## NbTaP$_2$ (No. 187), Hf-for-Ta substitution ($\mathrm{Hf_{Ta}}$), 1 of 9 replaced
DFT-LDA results
remark: doubtful: it includes the strain energy of another functional's geometry
substitutional energy: -0.1 eV